Calculated properties

Q: What does HSE06 hybrid DFT give for Pd3Si (#221)?
A: The mean density of states in a window of roughly ±0.2 eV centred on E_F is 0.230 states/eV per atom, the ⟨v_F⟩ is 2.941 10⁵ m/s, the Hill shear modulus is 69.95 GPa, the E_VRH is 187.3 GPa, the elastic stiffness constant C11 is 264.2 GPa and the elastic stiffness constant C12 is 159.2 GPa.

Task: estimate the WC result for IrNi (Pm-3m).
Answer: mean density of states in a window of roughly ±0.2 eV centred on E_F 1.162 states/eV per atom and ⟨v_F⟩ 4.031 10⁵ m/s

Q: What does PBEsol+SOC give for Zn5Co (#155)?
A: The mean density of states in a window of roughly ±0.2 eV centred on E_F is 0.438 states/eV per atom.

Task: estimate the optB88-vdW result for Hf2RuCu (Fm-3m) (+1.6% uniaxial strain along [110]).
Answer: mean density of states in a window of roughly ±0.2 eV centred on E_F 0.758 states/eV per atom and ⟨v_F⟩ 3.716 10⁵ m/s

Q: What does WC give for InEu3O (#221)?
A: The mean density of states in a window of roughly ±0.2 eV centred on E_F is 2.735 states/eV per atom, the spin polarization around the Fermi energy is 66.04 % and the maximum local spin moment is 6.714 μ_B.

Task: estimate the HSE06 hybrid DFT result for SnZr3H (#221) (constrained to the Ti3SnH lattice).
Answer: mean density of states in a window of roughly ±0.2 eV centred on E_F 0.901 states/eV per atom

Q: What does GGA-PBEsol give for Mg2BaGe2 (#139)?
A: The mean density of states in a window of roughly ±0.2 eV centred on E_F is 0.366 states/eV per atom, the direction-averaged Drude plasma frequency is 2.599 eV, the free-carrier plasma energy in the ab plane is 2.495 eV, the c-axis Drude plasma frequency is 2.794 eV, the (ρλ)_avg over directions is 36.80 10⁻¹⁶ Ω m² and the ρ_0λ within the basal plane is 42.36 10⁻¹⁶ Ω m².

Q: What does AM05 give for HfY2N3 (#164)?
A: The mean density of states in a window of roughly ±0.2 eV centred on E_F is 0.183 states/eV per atom.

Task: estimate the r2SCAN-L result for Zn5Sc (#216).
Answer: mean density of states in a window of roughly ±0.2 eV centred on E_F 0.440 states/eV per atom

Task: estimate the TM result for TiPd2 (Immm).
Answer: mean density of states in a window of roughly ±0.2 eV centred on E_F 0.550 states/eV per atom and ⟨v_F⟩ 3.842 10⁵ m/s

Q: What does GGA-PBEsol give for LaPtCu2 (R3m) (on the lattice of LaNiCu2)?
A: The mean density of states in a window of roughly ±0.2 eV centred on E_F is 0.435 states/eV per atom and the ⟨v_F⟩ is 4.507 10⁵ m/s.

Q: What does LDA (VWN) give for Ge2In2STe4 (#164)?
A: The mean density of states in a window of roughly ±0.2 eV centred on E_F is 0.247 states/eV per atom.

Q: What does optPBE-vdW give for MnW3Hf2 (#166)?
A: The mean density of states in a window of roughly ±0.2 eV centred on E_F is 0.580 states/eV per atom.

Task: estimate the GGA-PBEsol result for MoHfGe4 (#12) (constrained to the NbMoGe4 lattice).
Answer: mean density of states in a window of roughly ±0.2 eV centred on E_F 0.298 states/eV per atom

Task: estimate the DFT-LDA result for AlZn2MgCa (#119).
Answer: mean density of states in a window of roughly ±0.2 eV centred on E_F 0.500 states/eV per atom

Task: estimate the GGA-PBEsol result for Ga3InPSb3 (#38).
Answer: mean density of states in a window of roughly ±0.2 eV centred on E_F 0.096 states/eV per atom, Hill shear modulus 26.29 GPa, E_VRH 67.52 GPa, VRH Poisson's ratio 0.284, empirical Vickers hardness estimate 3.970 GPa and polycrystalline P-wave velocity 4.028 km s⁻¹